Calculated properties

We ran vdW-DF-cx on LiEuPSe4 in #40 and found that its spin moment of Eu is 6.72 μB.